First-principles data

## D022 Pd3In, antimony dopant on a palladium site (site 2 of 2), 4.17% Sb
r2SCAN+rVV10 results
remark: doubtful: the average over energy may be far from the value at the Fermi level itself, and can even change the other way
density of states within about 0.4 eV of the Fermi level: 0.415 states/eV per atom

## tetragonal Co2 Mg1 Nb1 (space group P4/mmm)
LDA results
remark: doubtful: it includes the strain energy of another functional's geometry
energy of formation: -0.09 eV per atom

## trigonal Al6 Cu1 Ni1 Pt2 (space group P3m1)
MACE-MPA-0 (machine-learned potential) results
elastic constant C44: 70.33 GPa
Poisson's ratio (Hill average): 0.285
longitudinal speed of sound in a polycrystal: 5.613 km/s
transverse speed of sound in a polycrystal: 3.075 km/s
elastic Debye temperature: 411.3 K

## monoclinic In1 Mg3 Zn1 (space group C2/m)
PET-OMat-S (machine-learned potential) results
lowest optical phonon at the zone centre (negative if imaginary): 53.68 cm⁻¹

## tetragonal Pd3 Sc2 Y1 (space group P4/mmm), (101) surface plane, 9.4 Å film
PBEsol results
density of states within about 0.2 eV of the Fermi level: 0.691 states/eV per atom

## monoclinic Cu3 S2 Tl1 (space group C2/m)
PBEsol results
energy of formation: -0.24 eV per atom
expt.: formation enthalpy -159.2 kJ/mol, or -0.275 eV/atom (298 K, EMF)

## Mg4Ac4Ge4IBr3 (space group Pm)
PET-OMat-S (machine-learned potential) results
remark: doubtful: it includes the strain energy of another functional's geometry
energy of formation: -1.09 eV per atom

## orthorhombic Ge1 O4 Rh1 (space group Cmmm), (010) surface plane, 12.6 Å film
WC results
work function: 6.67 eV

## Ba2PtZn2 (space group C2/m), Ni substituting for Pt, 1 in 6
HSE03 results
density of states within about 0.4 eV of the Fermi level: 0.593 states/eV per atom

## trigonal Al1 Co2 Si2 (space group P-3m1), niobium dopant on a cobalt site, 1 in 12
PBEsol results
density of states within about 0.4 eV of the Fermi level: 0.318 states/eV per atom

## SrPbGeSe4 (space group Ama2)
PBEsol results
mean electron mass: 0.45 electron masses

## Mg3Sc2SiO8 (space group Cm), Bi substituting for Mg (site 1 of 3), 1 in 6
PBEsol results
remark: doubtful: this method may have relaxed the cell to another structure than the given one
substitution energy: 6.01 eV

## HfZrVS6 (space group R3), sheet, 2 layers
r2SCAN+rVV10 results
density of states within about 0.2 eV of the Fermi level: 0.358 states/eV per atom
spin polarisation near the Fermi level: 99.32 %
largest spin moment on one atom: 1.195 μB

## tetragonal ordered Ba0.5Sr0.5GaAl (space group P4mm), neutral interstitial hydrogen atom, 24-atom cell, from the pure elements
r2SCAN results
defect formation energy: -0.49 eV

## r-TiAl2, chromium dopant on an aluminum site (next to 8 Al and 4 Ti), 1 in 16
r2SCAN results
density of states within about 0.4 eV of the Fermi level: 0.482 states/eV per atom

## Y2Co3Al (space group R-3m)
HSE06 results
remark: doubtful: it includes the strain energy of another functional's geometry
energy of formation: 0.03 eV per atom

## Cd4Hg2SSe5 (space group R3), Al substituting for Hg (site 1 of 2), 1 in 4
r2SCAN results
substitution energy: -0.90 eV

## Cd1 I2, isolated sheet
r2SCAN results
ionization potential: 6.70 eV

## cubic Ir1 P1 Te1 (space group P213), (001) surface plane, 15.1 Å film
HISS results
electron affinity: 4.36 eV

## rhombohedral Cu2 Mg4 Ni1 (space group R-3m), (0001) surface plane, 14.0 Å film
HSE06 results
work function: 3.42 eV

## orthorhombic As2 Mg1 (space group Cmce)
PBEsol results
energy of formation: -0.28 eV per atom

## tetragonal Fe1 Ga2 Mn2 Ni2 Ru1 (space group P-4m2)
HISS results
remark: doubtful
energy of mixing from MnRuNiGa and MnFeNiGa in the F-43m structure: -117.5 meV/atom

## tetragonal Ba2 In1 Pd4 Sn3 (space group P-4m2), neutral indium antisite on the palladium site (site 3 of 3), 30-atom cell, from the pure elements
r2SCAN+SOC results
remark: doubtful: it includes the strain energy of another functional's geometry
defect formation energy: 0.58 eV

## trigonal Co2 Cu1 Ni1 (space group P3m1)
EAM (force field) results
bulk modulus: 157 GPa

## orthorhombic Ni5 Si1 (space group Pmmn), (010) surface plane, 10.9 Å film
HSE03 results
remark: doubtful: it includes the strain energy of another functional's geometry
surface energy: 1.73 J/m²

## GaAl2P3 (space group C2221), (110) surface, 10.4 Å film
HISS results
calculated smallest direct gap: 1.974 eV

## monoclinic C3 Si1 V6 (space group P21/m), bismuth dopant on a silicon site, 1 in 4
r2SCAN results
density of states within about 0.4 eV of the Fermi level: 0.653 states/eV per atom

## trigonal As1 Ga3 In3 N5 (space group P3m1), phosphorus dopant on a nitrogen site (site 2 of 5), 1 in 20
PET-OMat-S (machine-learned potential) results
substitution energy: 0.95 eV

## NbGa (space group I41/amd)
SOGGA results
density of states within about 0.2 eV of the Fermi level: 0.296 states/eV per atom

## tetragonal Hf1 Pd2 Pt1 (space group P4/mmm), neutral hafnium antisite on the platinum site, 32-atom cell, from the pure elements
r2SCAN results
defect formation energy: 2.90 eV

## rhombohedral Mo2 Nb2 W3 (space group R-3m), neutral tungsten monovacancy (next to 6 Mo and 2 W), 28-atom cell
rev-vdW-DF2 results
density of states within about 0.4 eV of the Fermi level: 0.638 states/eV per atom

## BaLaPd2Ga2 (space group P-3m1), (11-20) surface, 4.5 Å film
HSE06 results
remark: doubtful
density of states within about 0.2 eV of the Fermi level: 0.751 states/eV per atom